MoNb4N5 (P-6m2) by DFT (PBEsol) -> ρ 8.497 g/cm3, avg. NN distance rNN 2.200 Å, cell length a 2.924 Å, unit cell dimension c 14.19 Å, mean Mo-site bond distance (CN = 6) 2.175 Å
Lu2Mn3Fe (R-3m) by SevenNet-0 (machine-learned potential) -> average volume per atom 15.0 Å³/atom
tetragonal Au3AsTe4 (I-42m) by DFT (PBEsol) -> average volume per atom 30.0 Å³/atom
trigonal Nb2PtS4Se2 (P3m1) by HSE06+D3(BJ) -> average volume per atom 18.7 Å³/atom
tetragonal Cd2SSe (P-4m2), +4.5% biaxial strain in the (110) plane by GW (G0W0@HSE06) -> theoretical electronic band gap 1.74 eV
tetragonal In2BP3 (I-4m2), -3.6% biaxial strain in the (001) plane by DFT (PBEsol) -> frequency of the lowest Γ-point optical mode (negative values denote imaginary frequencies) 42.11 cm⁻¹
tetragonal In2Ga2BAs5 (I-4m2) by DFT (PBEsol) -> E_form -0.04 eV per atom
monoclinic Ca2La2O2S3 (C2/m) by MACE-MPA-0 (machine-learned potential) -> average volume per atom 23.4 Å³/atom
tetragonal TaNb2N3 (P4/mmm) by PET-OMAD-S (machine-learned potential) (remark: doubtful: the cell and its end members may not have kept one structure) -> ΔE_mix vs. Pm-3m NbN and Pm-3m TaN -2.220 meV per atom
tetragonal Hf2MnRh (P4/mmm), +1.6% uniaxial strain along [110] by r2SCAN meta-GGA -> density of electronic states g(E) within roughly 0.2 eV on either side of the Fermi level 0.264 states/eV per atom, strain-induced change in total energy 2.620 meV per atom, uniaxial stress (tension positive) 3.283 GPa
orthorhombic In3GaAs3P (Pmm2) by HSE06 hybrid DFT -> maximum phonon frequency at Γ (simulation cell) 323.6 cm⁻¹, ΔE_mix vs. Pmm2 In3GaP4 and Pmm2 In3GaAs4 7.866 meV per atom
monoclinic PbCd2SeTe2 (Cm), +1.5% uniaxial strain along [010] by r2SCAN meta-GGA (remark: without LO-TO splitting) -> maximum zone-center phonon frequency (no LO-TO splitting) 179 cm⁻¹
rhombohedral Ga3AlP3N (R3m) by DFT (PBEsol) (remark: without LO-TO splitting) -> maximum zone-center phonon frequency (no LO-TO splitting) 573 cm⁻¹
tetragonal SrRhGe3 (I4mm), at 5 GPa by DFT-LDA -> density of electronic states g(E) within roughly 0.2 eV on either side of the Fermi level 0.325 states/eV per atom
monoclinic GaAl3P3Sb (Cm) by GFN1-xTB (tight binding) -> bulk modulus K 71 GPa
tetragonal Mn4Al3In (I4/mmm) by r2SCAN meta-GGA -> E_form -0.17 eV per atom
orthorhombic MgSeO4 (Pmn21) by HSE06 hybrid DFT (remark: doubtful: it includes the strain energy of another functional's geometry) -> E_form -1.45 eV per atom; vs expt.: MgSeO4 (phase not stated): formation enthalpy = -968.51 kJ/mol (298 K)
tetragonal ZnSc2ZrN4 (I-4) by r2SCAN meta-GGA (remark: without LO-TO splitting) -> maximum zone-center phonon frequency (no LO-TO splitting) 691 cm⁻¹
monoclinic Pb2O3 (P21/c) by mBEEF (remark: doubtful: it includes the strain energy of another functional's geometry) -> E_form -1.08 eV per atom; vs expt.: formation enthalpy = -1.019 eV/atom (298 K)
tetragonal IrB (I41md) by DFT (PBEsol) -> bulk resistivity × MFP, c direction 12.42 10⁻¹⁶ Ω m²
Sn2GaSbS5 (R3m) by r2SCAN+rVV10 (remark: doubtful: it relaxed to a cell whose proportions differ from the given one's by over 8%) -> E_form -0.48 eV per atom
Sr2HfZrO6 (I4/m) by DFT (PBEsol) -> average volume per atom 13.6 Å³/atom
SrPdAuSi2 (F222) by r2SCAN+SOC -> average volume per atom 19.0 Å³/atom
trigonal BaIrSiO6 (P312), +2% uniaxial strain along [11-20] by DFT (PBEsol) (remark: doubtful) -> frequency of the lowest Γ-point optical mode (negative values denote imaginary frequencies) 81.07 cm⁻¹